Calculated properties

Formula & Symmetry & Functional & Remark & Formation energy referenced to the C2/m phases of Ca$_{2}$O$_{2}$Cl$_{3}$ and Ca$_{2}$O$_{2}$Br$_{3}$ [meV per atom] \\
\hline
Ca$_{2}$O$_{2}$Br$_{2}$Cl & #8 & r2SCAN & doubtful: the cell and its end members may not have kept one structure & -6.639 \\